Q: What does GGA-PBEsol give for B2 NiAl [Pm3̄m, cubic] (remark: without LO-TO splitting)?
A: The ω_max(Γ) is 303 cm^-1.